Relaxed structures from a DFT study of these cases:
- an N vacancy with added 2 F near the interface of Al2O3 on Al0.25Ga0.75N(0001)
- an N vacancy near the interface of Al2O3 on Al0.25Ga0.75N(0001)

They can include metastable forms and reference structures, such as a clean host or a free molecule. Learned potentials proposed many of the starting structures, and made any amorphous part.

A periodic cell (Al71F2Ga56H4N74O79, charge +1), relaxed in r2SCAN:
286
Lattice="11.4785 0 0 -0.4415 11.47 0 -0.3357 -0.4538 23.5157" pbc="T T T"
N 3.492 0.886 0.021
N 5.577 3.179 0.043
N 8.722 2.401 0.148
N 2.528 4.001 0.128
N 10.945 4.799 0.114
N 7.84 5.499 0.069
N 0.802 10.09 0.064
N 0.357 1.685 0.197
N 4.711 6.294 0.203
N 6.92 8.594 0.187
N 6.537 0.167 0.317
N 1.735 7.084 0.278
N 10.038 7.847 0.333
N 3.948 9.33 0.259
N 9.114 10.921 0.332
Al 5.175 1.46 0.725
Ga 2.182 2.181 0.722
Ga 10.474 3.011 0.741
Ga 7.351 3.723 0.68
Ga 4.322 4.469 0.761
Ga 1.216 5.259 0.799
Ga 9.569 6.003 0.808
Ga 6.537 6.766 0.78
Al 3.485 7.574 0.844
Ga 2.565 10.625 0.759
Ga 10.956 11.341 0.798
Al 8.286 0.723 0.874
Ga 0.353 8.352 0.851
Ga 8.665 9.095 0.901
Al 5.667 9.838 0.855
N 5.175 1.4 2.676
N 2.154 2.176 2.704
N 10.516 2.978 2.699
N 7.405 3.737 2.68
N 4.315 4.504 2.721
N 6.521 6.807 2.739
N 3.397 7.566 2.734
N 5.662 9.896 2.742
N 2.554 10.675 2.726
N 10.95 11.377 2.744
N 8.247 0.691 2.753
N 1.238 5.315 2.755
N 9.613 6.022 2.764
N 0.394 8.312 2.794
N 8.723 9.098 2.82
Al 6.514 0.184 3.32
Al 3.446 0.939 3.328
Ga 0.361 1.704 3.336
Ga 8.737 2.484 3.341
Ga 5.644 3.213 3.293
Ga 2.549 3.991 3.325
Ga 7.833 5.513 3.35
Ga 4.752 6.294 3.35
Ga 3.874 9.368 3.336
Ga 10.951 4.755 3.37
Al 1.683 7.053 3.373
Ga 10.069 7.815 3.376
Ga 6.952 8.587 3.404
Ga 0.806 10.121 3.385
Ga 9.167 10.899 3.385
N 6.548 0.174 5.219
N 3.418 0.909 5.266
N 0.309 1.73 5.301
N 8.789 2.487 5.306
N 5.66 3.251 5.251
N 2.55 3.999 5.285
N 10.935 4.717 5.337
N 7.818 5.564 5.307
N 4.798 6.33 5.315
N 1.672 7.05 5.278
N 10.038 7.852 5.332
N 3.849 9.394 5.293
N 0.827 10.135 5.336
N 9.184 10.848 5.345
N 6.991 8.577 5.361
Ga 5.235 1.458 5.816
Ga 8.302 0.69 5.913
Ga 2.083 2.225 5.888
Al 10.507 2.972 5.934
Ga 7.431 3.755 5.898
Ga 4.325 4.522 5.878
Ga 1.226 5.271 5.944
Ga 9.613 6.04 5.907
Al 6.535 6.821 5.905
Ga 3.435 7.596 5.918
Ga 0.347 8.337 5.93
Al 8.738 9.098 5.926
Ga 5.636 9.879 5.913
Al 2.553 10.621 5.888
Ga -0.082 -0.073 5.955
N 5.247 1.486 7.757
N 10.512 2.918 7.848
N 4.276 4.509 7.832
N 6.538 6.827 7.799
N 8.755 9.113 7.827
N 2.572 10.623 7.813
N -0.042 -0.038 7.924
N 8.306 0.719 7.883
N 2.064 2.246 7.897
N 7.463 3.726 7.855
N 1.265 5.237 7.931
N 9.631 6.029 7.851
N 3.441 7.656 7.883
N 0.354 8.333 7.883
N 5.579 9.899 7.878
Ga 3.46 0.97 8.15
Al 8.762 2.468 8.448
Ga 5.659 3.269 8.407
Ga 4.764 6.32 8.409
Ga 6.964 8.637 8.442
Ga 6.526 0.209 8.481
Al 0.335 1.704 8.534
Al 2.582 3.98 8.475
Ga 10.913 4.734 8.492
Ga 7.856 5.548 8.454
Ga 1.686 7.072 8.498
Ga 10.059 7.806 8.496
Al 3.853 9.41 8.502
Ga 0.811 10.105 8.544
Ga 9.209 10.893 8.498
F 3.836 1.193 10.021
N 8.77 2.487 10.336
N 4.767 6.296 10.333
N 5.654 3.342 10.351
N 2.655 3.973 10.406
N 7.828 5.575 10.406
N 10.036 7.76 10.445
N 6.922 8.723 10.38
N 3.814 9.473 10.422
N 9.229 10.887 10.45
N 6.492 0.216 10.469
N 0.266 1.709 10.487
N 10.877 4.713 10.465
N 1.7 7.051 10.475
N 0.809 10.001 10.507
Ga 7.446 3.777 10.915
Ga 1.223 5.245 10.884
Al 4.395 4.58 10.992
Ga 6.509 6.885 10.954
Ga 3.502 7.598 10.993
Ga 8.738 9.115 11.012
Al 5.588 9.925 11.024
Ga 8.332 0.695 11.063
Ga 5.393 1.628 11.088
Al 10.427 2.964 11.051
Ga 0.293 8.223 11.142
Ga -0.054 -0.185 11.213
Ga 1.884 2.411 11.211
Ga 9.546 6.021 11.182
Al 2.415 10.359 11.373
F 2.476 0.635 11.662
H 8.329 0.713 12.597
O 7.312 3.34 12.733
O 1.119 5.071 12.703
O 6.627 7.317 12.725
O 4.686 2.04 12.786
O 4.733 4.759 12.751
O 3.901 7.474 12.79
O 9.075 8.95 12.829
O 5.373 9.885 12.763
O 10.377 3.016 12.872
O 9.024 6.085 13.017
O 0.222 7.89 13.046
O -0.222 10.718 13.01
O 1.819 2.615 13.077
O 2.598 10.36 13.131
Al 5.678 3.392 13.642
Al 8.182 7.625 13.567
Al 0.435 3.691 13.738
Al 5.373 8.248 13.723
Al 8.736 2.839 13.763
Al 3.991 6.027 13.813
Al 0.836 6.416 13.809
Al 4.198 10.635 13.909
Al 3.277 2.19 13.987
Al 10.57 9.177 13.979
Al 1.152 11.078 14.254
O 8.692 1.257 14.62
O -0.348 5.328 14.604
O 2.41 6.168 14.661
O 5.534 0.405 14.804
O 4.163 3.516 14.843
Al 9.34 5.684 14.821
O 6.998 8.518 14.763
O 3.087 0.679 14.934
O 5.133 6.718 14.922
O 9.624 7.579 14.996
O 4.371 9.244 14.952
O 0.458 0.759 15.106
O 6.707 2.897 15.069
O 9.036 3.932 15.066
O 9.466 10.182 15.13
O 0.701 9.585 15.161
Al 10.175 0.433 15.276
Al 7.049 1.063 15.437
O 0.83 3.356 15.447
O 7.542 5.828 15.54
Al 8.001 9.527 15.863
Al 6.523 7.204 16.035
Al 7.503 4.119 16.197
Al 4.516 0.755 16.357
Al -0.111 4.738 16.379
Al 2.365 6.349 16.434
O 7.249 10.993 16.416
Al 0.546 1.92 16.577
Al 4.347 3.854 16.595
Al 4.053 9.008 16.625
O 2.527 8.094 16.75
O 10.297 1.29 16.787
O 9.758 5.676 16.83
Al 0.979 9.072 16.81
O 0.736 6.171 16.862
Al 9.653 7.459 16.933
O 6.151 1.341 17.031
O 7.992 8.149 16.994
O 3.798 2.254 17.12
O 5.928 4.404 17.229
O 3.26 5.099 17.294
O 5.325 7.9 17.252
O 10.793 8.77 17.333
O 3.946 10.667 17.302
O -0.213 3.408 17.59
O 8.484 3.699 17.684
Al 7.153 0.288 17.941
O 1.509 1.318 18.012
Al 9.605 2.382 17.973
O 1.566 9.795 18.378
Al 9.073 5.241 18.582
O 8.478 1.102 18.659
Al 3.249 2.222 18.809
O 9.719 7.096 18.881
Al 5.072 7.562 18.975
Al 10.266 9.204 19.003
Al 1.515 -0.095 19.116
Al 5.883 4.53 19.058
O 5.891 10.704 19.094
O 2.097 3.583 19.222
O 8.67 10.017 19.214
Al 4.079 10.57 19.231
O -0.639 10.916 19.197
Al 2.918 5.208 19.259
O 4.64 5.901 19.317
O 3.745 8.725 19.251
Al 0.27 3.349 19.364
O 1.68 6.552 19.36
O 3.393 0.522 19.48
O 10.546 2.05 19.502
O 4.776 3.176 19.522
O 10.635 4.832 19.53
Al 1.946 8.356 19.536
Al 9.836 0.382 19.574
O 7.515 5.12 19.58
Al -0.186 6.568 19.714
Al 7.097 9.604 19.733
O 6.503 8.004 19.819
O 0.117 8.42 19.967
O 1.579 -0.352 21.029
O 6.701 1.98 21.218
O 0.538 3.511 21.236
O 3.03 5.034 21.183
O 3.98 10.523 21.196
O 9.28 0.519 21.297
O 3.399 2.199 21.438
Al 5.215 2.841 21.416
O 5.782 4.664 21.423
O 2.049 8.579 21.351
O 8.919 3.762 21.474
Al 7.579 5.042 21.518
O 10.819 6.288 21.476
O 7.22 9.677 21.504
Al 3.178 0.373 21.555
O 8.015 6.836 21.61
O 4.816 7.553 21.592
O 10.01 9.193 21.618
Al 0.47 9.51 21.632
Al 10.581 4.462 21.709
Al 8.322 2.032 21.766
Al 2.231 3.548 21.762
Al 6.622 7.987 21.759
Al 4.46 5.805 21.851
Al 3.668 8.917 21.912
Al 9.622 7.456 22.021
Al 8.736 10.389 22.03
H 0.018 1.211 22.69
H 6.229 -0.303 22.806
H 1.364 6.653 22.773

A periodic cell (Al71F2Ga56H4N74O79, charge +2, net moment 1 μB), relaxed in r2SCAN:
286
Lattice="11.4785 0 0 -0.4415 11.47 0 -0.3357 -0.4538 23.5157" pbc="T T T"
N 3.491 0.891 0.024
N 5.578 3.182 0.045
N 2.527 4.004 0.13
N 10.946 4.798 0.129
N 7.841 5.5 0.071
N 0.8 10.092 0.072
N 0.355 1.685 0.205
N 8.721 2.403 0.154
N 4.709 6.295 0.21
N 6.919 8.596 0.19
N 6.536 0.166 0.324
N 1.732 7.082 0.286
N 10.038 7.848 0.336
N 3.946 9.331 0.263
N 9.116 10.924 0.339
Al 5.176 1.462 0.727
Ga 2.18 2.183 0.724
Ga 7.349 3.724 0.684
Ga 10.473 3.007 0.751
Ga 4.321 4.468 0.766
Ga 1.218 5.257 0.81
Ga 9.566 6.003 0.814
Ga 6.537 6.766 0.782
Al 3.482 7.575 0.849
Ga 2.564 10.627 0.761
Ga 10.957 11.342 0.811
Al 8.284 0.723 0.88
Ga 0.353 8.353 0.856
Ga 8.664 9.095 0.904
Al 5.664 9.838 0.861
N 5.172 1.394 2.68
N 2.15 2.169 2.707
N 10.514 2.968 2.711
N 7.402 3.728 2.688
N 4.31 4.493 2.73
N 6.519 6.797 2.742
N 3.392 7.559 2.74
N 2.55 10.669 2.728
N 8.244 0.683 2.762
N 1.236 5.303 2.768
N 9.61 6.013 2.772
N 0.391 8.305 2.802
N 8.721 9.089 2.826
N 5.657 9.888 2.75
N 10.949 11.37 2.76
Al 6.507 0.178 3.323
Al 3.441 0.932 3.326
Ga 0.363 1.698 3.347
Ga 8.735 2.475 3.346
Ga 5.641 3.203 3.3
Ga 2.545 3.976 3.335
Ga 4.748 6.285 3.347
Ga 3.865 9.362 3.339
Ga 10.947 4.744 3.378
Ga 7.83 5.502 3.352
Al 1.679 7.043 3.376
Ga 10.067 7.805 3.378
Ga 6.948 8.576 3.4
Ga 0.808 10.112 3.392
Ga 9.163 10.889 3.388
N 6.534 0.164 5.228
N 3.411 0.895 5.26
N 0.315 1.717 5.32
N 8.787 2.469 5.318
N 5.654 3.23 5.266
N 2.542 3.973 5.302
N 7.813 5.542 5.315
N 4.79 6.314 5.314
N 1.663 7.029 5.284
N 10.035 7.832 5.34
N 3.834 9.383 5.302
N 0.831 10.12 5.35
N 10.928 4.697 5.35
N 6.985 8.555 5.362
N 9.178 10.83 5.355
Ga 5.204 1.439 5.825
Ga -0.081 -0.088 5.945
Ga 8.292 0.674 5.905
Ga 2.097 2.191 5.918
Al 10.506 2.951 5.944
Ga 7.426 3.733 5.902
Ga 4.318 4.507 5.874
Ga 1.22 5.249 5.945
Ga 9.607 6.019 5.909
Al 6.527 6.797 5.898
Ga 3.426 7.578 5.91
Ga 0.345 8.321 5.927
Al 8.731 9.074 5.918
Ga 5.627 9.858 5.892
Al 2.553 10.627 5.911
N 5.234 1.468 7.776
N 4.265 4.489 7.829
N 6.526 6.791 7.796
N 8.743 9.076 7.831
N 2.572 10.623 7.846
N -0.042 -0.061 7.918
N 8.296 0.689 7.887
N 2.071 2.212 7.942
N 10.504 2.887 7.873
N 7.463 3.697 7.873
N 1.252 5.21 7.942
N 9.621 6 7.866
N 3.425 7.624 7.878
N 0.347 8.311 7.89
N 5.566 9.866 7.855
Ga 6.504 0.172 8.446
Ga 3.484 0.957 8.36
Ga 5.648 3.256 8.398
Ga 4.749 6.293 8.401
Ga 6.934 8.601 8.408
Ga 9.215 10.865 8.443
Al 0.334 1.671 8.542
Al 8.754 2.432 8.453
Al 2.576 3.958 8.473
Ga 10.904 4.705 8.496
Ga 7.843 5.521 8.459
Ga 1.674 7.043 8.494
Ga 10.06 7.774 8.483
Al 3.844 9.375 8.477
Ga 0.807 10.086 8.537
N 5.62 3.309 10.341
N 4.748 6.264 10.33
N 6.437 0.181 10.429
N 8.753 2.406 10.38
N 2.643 3.954 10.406
N 7.801 5.526 10.423
N 6.885 8.682 10.356
N 3.81 9.409 10.389
N 9.231 10.839 10.404
N 0.257 1.66 10.514
N 10.852 4.672 10.483
N 1.671 7.019 10.482
N 10.024 7.729 10.463
N 0.792 9.978 10.516
Ga 8.269 0.599 10.906
F 2.877 0.672 10.928
Ga 5.186 1.561 10.946
Ga 7.408 3.712 10.914
Ga 1.204 5.211 10.885
Ga 8.7 9.061 10.854
Al 4.382 4.554 10.993
Ga 6.479 6.846 10.963
Ga 3.481 7.559 10.978
Al 5.557 9.898 11.011
Al 10.417 2.918 11.069
Ga 1.885 2.382 11.177
Ga 9.519 5.982 11.178
Ga 0.289 8.206 11.152
Ga -0.519 11.242 11.215
Al 2.442 10.355 11.261
F 8.219 -0.035 12.627
O 7.319 3.28 12.723
O 4.753 4.752 12.747
O 1.16 4.992 12.711
O 6.564 7.342 12.727
O 5.276 9.896 12.741
O 4.662 2.011 12.765
O 3.847 7.464 12.784
O 8.915 9.046 12.809
O 10.371 2.988 12.885
O 1.811 2.442 13.041
O 9.015 6.158 13.012
H 8.502 9.921 13.018
O 2.543 10.628 12.999
O -0.264 10.676 13.02
O 0.203 7.861 13.063
Al 5.671 3.349 13.616
Al 8.083 7.593 13.617
Al 0.446 3.625 13.725
Al 5.284 8.295 13.717
Al 8.73 2.872 13.789
Al 3.999 6.018 13.808
Al 0.859 6.369 13.795
Al 4.146 10.737 13.887
Al 3.292 2.159 13.991
Al 10.666 9.143 14.105
Al 1.131 11.129 14.231
O 8.703 1.316 14.643
O -0.35 5.321 14.579
O 2.419 6.153 14.656
O 5.545 0.44 14.81
O 4.152 3.507 14.828
Al 9.364 5.727 14.822
O 6.964 8.578 14.76
O 5.101 6.775 14.922
O 4.262 9.309 14.912
O 3.105 0.656 14.962
O 9.64 7.646 14.967
O 0.442 0.779 15.089
O 6.706 2.935 15.063
O 9.024 3.99 15.054
O 9.442 10.201 15.087
O 0.723 9.609 15.159
Al 10.159 0.46 15.278
Al 7.058 1.098 15.441
O 0.858 3.353 15.427
O 7.538 5.902 15.467
Al 7.99 9.557 15.884
Al 6.497 7.243 16.033
Al 7.498 4.172 16.174
Al 4.532 0.772 16.377
Al -0.102 4.753 16.358
Al 2.369 6.366 16.428
O 7.267 11.032 16.426
Al 0.551 1.931 16.585
Al 4.348 3.869 16.583
Al 4.035 9.047 16.607
O 2.525 8.111 16.743
O 10.307 1.294 16.798
O 9.751 5.713 16.79
O 0.728 6.202 16.823
Al 0.99 9.091 16.825
O 6.163 1.373 17.036
Al 9.654 7.485 16.96
O 7.987 8.16 16.977
O 3.806 2.273 17.121
O 5.933 4.457 17.203
O 5.316 7.952 17.24
O 3.257 5.111 17.28
O 10.786 8.814 17.318
O 3.958 10.688 17.312
O -0.205 3.425 17.566
O 8.49 3.73 17.654
Al 7.157 0.322 17.956
O 1.517 1.326 18.002
Al 9.604 2.406 17.967
O 1.567 9.812 18.381
Al 9.072 5.257 18.575
O 8.482 1.137 18.668
Al 3.26 2.243 18.813
O 9.719 7.112 18.858
Al 5.885 4.557 19.048
Al 5.069 7.59 18.969
Al 10.276 9.243 19.007
Al 1.525 -0.074 19.123
O 5.898 10.73 19.102
O 2.099 3.6 19.211
O 8.672 10.04 19.198
Al 4.086 10.587 19.245
O -0.632 10.945 19.204
Al 2.923 5.224 19.258
O 4.642 5.925 19.294
O 1.679 6.566 19.344
O 3.742 8.745 19.257
Al 0.274 3.38 19.357
O 3.396 0.538 19.481
O 10.554 2.08 19.491
O 4.783 3.2 19.509
O 10.641 4.857 19.49
Al 1.947 8.368 19.543
Al 9.843 0.414 19.578
O 7.519 5.132 19.572
Al -0.187 6.581 19.71
Al 7.104 9.625 19.739
O 6.503 8.026 19.81
O 0.115 8.43 19.956
O 1.585 -0.342 21.034
O 6.705 1.998 21.215
O 0.54 3.542 21.228
O 3.035 5.049 21.178
O 3.981 10.534 21.201
O 9.287 0.533 21.3
O 3.403 2.215 21.432
Al 5.22 2.857 21.417
O 5.783 4.681 21.419
O 2.046 8.586 21.355
O 8.926 3.774 21.473
Al 7.581 5.051 21.518
O 10.81 6.291 21.467
O 7.23 9.686 21.507
Al 3.181 0.387 21.563
O 8.014 6.846 21.607
O 4.818 7.562 21.591
O 10.014 9.201 21.616
Al 0.472 9.523 21.643
Al 10.583 4.469 21.735
Al 8.323 2.043 21.771
Al 2.233 3.564 21.764
Al 6.623 7.998 21.759
Al 4.462 5.816 21.86
Al 3.667 8.924 21.916
Al 9.621 7.463 22.025
Al 8.744 10.402 22.037
H 0.013 1.206 22.699
H 6.229 -0.306 22.813
H 1.361 6.649 22.78

A periodic cell (Al71F2Ga56H4N74O79, charge +2, net moment 1 μB), relaxed in r2SCAN:
286
Lattice="11.4785 0 0 -0.4415 11.47 0 -0.3357 -0.4538 23.5157" pbc="T T T"
N 3.491 0.885 0.023
N 5.577 3.175 0.042
N 2.529 3.997 0.13
N 10.944 4.797 0.123
N 7.839 5.495 0.07
N 0.8 10.089 0.068
N 0.354 1.683 0.203
N 8.719 2.4 0.156
N 4.712 6.288 0.209
N 6.919 8.592 0.191
N 6.535 0.163 0.324
N 1.734 7.077 0.278
N 10.036 7.846 0.337
N 3.947 9.327 0.261
N 9.112 10.922 0.338
Al 5.174 1.456 0.729
Ga 2.179 2.177 0.724
Ga 10.472 3.006 0.749
Ga 7.348 3.719 0.688
Ga 4.322 4.462 0.766
Ga 1.217 5.253 0.804
Ga 9.566 6.001 0.812
Ga 6.538 6.763 0.782
Al 3.484 7.569 0.843
Ga 0.354 8.347 0.848
Ga 2.564 10.621 0.759
Ga 10.954 11.338 0.805
Al 8.282 0.721 0.883
Ga 8.663 9.093 0.904
Al 5.665 9.834 0.86
N 5.17 1.387 2.684
N 2.151 2.162 2.708
N 10.511 2.965 2.708
N 7.398 3.721 2.692
N 4.314 4.484 2.728
N 6.522 6.792 2.74
N 3.395 7.549 2.733
N 5.661 9.886 2.75
N 2.551 10.662 2.728
N 8.241 0.68 2.766
N 1.235 5.297 2.76
N 9.608 6.007 2.768
N 0.392 8.298 2.792
N 8.723 9.087 2.824
N 10.946 11.367 2.752
Al 6.507 0.174 3.33
Al 3.44 0.924 3.329
Ga 0.359 1.694 3.34
Ga 5.64 3.193 3.307
Ga 2.546 3.974 3.329
Ga 4.752 6.276 3.344
Ga 3.871 9.35 3.328
Ga 8.734 2.471 3.351
Ga 10.947 4.74 3.374
Ga 7.83 5.496 3.354
Al 1.68 7.037 3.367
Ga 10.068 7.799 3.372
Ga 6.952 8.57 3.398
Ga 0.802 10.105 3.379
Ga 9.163 10.886 3.387
N 6.533 0.162 5.242
N 3.406 0.882 5.274
N 0.309 1.715 5.312
N 8.785 2.465 5.325
N 5.653 3.214 5.276
N 2.545 3.973 5.294
N 10.927 4.694 5.342
N 7.813 5.533 5.317
N 4.8 6.299 5.309
N 1.665 7.024 5.271
N 10.036 7.825 5.33
N 3.847 9.362 5.287
N 0.821 10.111 5.332
N 6.993 8.548 5.356
N 9.178 10.83 5.353
Ga 5.202 1.429 5.843
Ga -0.08 -0.09 5.943
Ga 8.296 0.67 5.917
Ga 2.083 2.2 5.899
Al 10.505 2.951 5.945
Ga 7.422 3.729 5.911
Ga 4.321 4.499 5.878
Ga 1.219 5.247 5.938
Ga 9.608 6.016 5.908
Al 6.533 6.794 5.902
Ga 3.432 7.557 5.898
Ga 0.344 8.311 5.92
Al 8.738 9.07 5.914
Ga 5.636 9.845 5.891
Al 2.549 10.587 5.875
N 5.182 1.442 7.825
N 4.273 4.477 7.831
N 6.539 6.796 7.798
N 8.762 9.079 7.818
N 2.574 10.561 7.799
N -0.034 -0.054 7.915
N 8.294 0.689 7.909
N 2.068 2.216 7.934
N 10.507 2.892 7.871
N 7.446 3.688 7.886
N 1.251 5.209 7.922
N 9.621 6 7.859
N 3.438 7.592 7.857
N 0.351 8.303 7.878
N 5.587 9.852 7.851
Ga 3.408 0.897 8.195
Ga 6.491 0.16 8.446
Ga 5.632 3.236 8.419
Ga 4.768 6.279 8.406
Ga 6.974 8.603 8.431
Al 8.76 2.445 8.451
Al 2.577 3.973 8.486
Ga 10.91 4.715 8.498
Ga 7.849 5.522 8.46
Ga 1.682 7.038 8.487
Ga 10.064 7.775 8.495
Al 3.871 9.33 8.453
Ga 0.806 10.075 8.517
Ga 9.229 10.851 8.458
Al 0.335 1.68 8.559
F 3.678 0.438 10.31
N 4.794 6.242 10.333
N 6.452 0.179 10.429
N 8.769 2.439 10.384
N 5.6 3.26 10.372
N 2.64 4.031 10.394
N 7.821 5.534 10.422
N 10.063 7.748 10.449
N 6.956 8.697 10.371
N 3.882 9.323 10.353
N 9.264 10.859 10.425
N 0.29 1.695 10.515
N 10.861 4.696 10.477
N 1.69 7.04 10.464
N 0.862 10.041 10.494
Ga 8.3 0.619 10.809
Ga 7.41 3.735 10.907
Ga 1.209 5.232 10.885
Al 4.373 4.552 11.004
Ga 6.511 6.864 10.962
Ga 3.506 7.525 10.963
Ga 8.761 9.093 11.006
Al 5.6 9.868 11.001
Ga 5.31 1.549 11.11
Al 10.459 2.947 11.066
Ga 0.329 8.24 11.136
Al 2.566 10.383 11.14
Ga -0.021 -0.169 11.2
Ga 2.036 2.332 11.186
Ga 9.544 6.01 11.192
F 8.058 0.088 12.593
O 7.327 3.324 12.736
O 1.151 5.05 12.713
O 6.594 7.362 12.724
O 5.283 9.916 12.726
O 4.748 1.98 12.849
O 4.74 4.736 12.772
O 3.866 7.47 12.773
O 9.091 8.94 12.821
O 10.388 3.038 12.887
O 2.593 10.777 12.864
O 8.992 6.09 13.032
O 0.247 7.899 13.042
O -0.251 10.763 13.012
O 1.832 2.528 13.105
H 8.521 0.643 13.627
Al 8.152 7.651 13.564
Al 5.697 3.372 13.664
Al 0.483 3.679 13.735
Al 5.309 8.311 13.703
Al 8.767 2.993 13.762
Al 4.001 6.042 13.807
Al 0.86 6.415 13.801
Al 4.148 10.766 13.863
Al 3.308 2.163 14.004
Al 10.579 9.173 13.961
Al 1.154 11.133 14.199
O 8.771 1.252 14.457
O -0.344 5.361 14.599
O 2.424 6.159 14.665
O 5.571 0.416 14.837
Al 9.354 5.742 14.841
O 6.968 8.59 14.755
O 3.15 0.626 14.943
O 4.22 3.47 14.871
O 5.115 6.791 14.912
O 4.236 9.322 14.877
O 9.618 7.623 14.992
O 0.522 0.788 15.14
O 6.803 2.893 15.082
O 9.068 3.977 15.117
O 0.741 9.624 15.116
O 9.47 10.216 15.102
Al 10.279 0.429 15.29
Al 7.016 1.108 15.51
O 0.849 3.391 15.452
O 7.527 5.866 15.535
Al 7.999 9.577 15.852
Al 6.513 7.257 16.018
Al 7.512 4.171 16.234
Al 4.506 0.752 16.389
Al -0.113 4.774 16.374
Al 2.365 6.364 16.436
O 7.314 11.095 16.402
Al 0.562 1.98 16.6
Al 4.341 3.854 16.622
Al 4.031 9.038 16.573
O 10.26 1.393 16.713
O 2.522 8.112 16.733
O 9.751 5.724 16.826
Al 0.987 9.107 16.786
O 0.733 6.204 16.859
Al 9.65 7.505 16.94
O 7.986 8.202 16.979
O 6.136 1.359 17.082
O 3.78 2.255 17.135
O 5.932 4.408 17.234
O 5.316 7.955 17.226
O 3.257 5.11 17.289
O 10.793 8.82 17.308
O 3.959 10.668 17.308
O -0.203 3.445 17.592
O 8.494 3.739 17.7
Al 7.169 0.316 17.976
O 1.493 1.337 18.017
Al 9.615 2.425 17.987
O 1.567 9.814 18.363
Al 9.075 5.284 18.596
O 8.502 1.135 18.661
Al 3.264 2.24 18.841
O 9.721 7.14 18.874
Al 5.068 7.587 18.954
Al 10.273 9.232 18.997
Al 1.521 -0.079 19.113
Al 5.885 4.553 19.077
O 5.904 10.711 19.094
O 2.103 3.602 19.224
O 8.671 10.043 19.202
Al 4.086 10.574 19.239
O -0.638 10.942 19.184
Al 2.92 5.229 19.267
O 4.641 5.922 19.297
O 3.743 8.738 19.26
Al 0.28 3.383 19.372
O 1.682 6.571 19.357
O 3.396 0.526 19.473
O 10.565 2.073 19.496
O 4.783 3.19 19.521
O 10.637 4.866 19.517
Al 1.947 8.375 19.533
Al 9.848 0.408 19.589
O 7.519 5.148 19.584
Al -0.181 6.593 19.718
Al 7.108 9.605 19.735
O 6.5 8.011 19.807
O 0.12 8.443 19.957
O 1.579 -0.343 21.026
O 6.708 1.99 21.212
O 0.54 3.54 21.236
O 3.037 5.045 21.183
O 3.983 10.531 21.198
O 9.286 0.532 21.304
O 3.397 2.205 21.425
Al 5.221 2.846 21.426
O 5.784 4.674 21.413
O 2.048 8.589 21.351
O 8.925 3.772 21.475
Al 7.582 5.05 21.525
O 10.818 6.303 21.476
O 7.227 9.678 21.503
Al 3.177 0.377 21.561
O 8.015 6.845 21.612
O 4.819 7.557 21.596
O 10.012 9.203 21.617
Al 0.472 9.519 21.636
Al 10.582 4.476 21.727
Al 8.323 2.042 21.776
Al 2.234 3.559 21.765
Al 6.621 7.992 21.761
Al 4.464 5.812 21.86
Al 3.669 8.921 21.912
Al 9.62 7.467 22.027
Al 8.738 10.398 22.037
H 0.014 1.207 22.696
H 6.229 -0.307 22.813
H 1.362 6.645 22.773
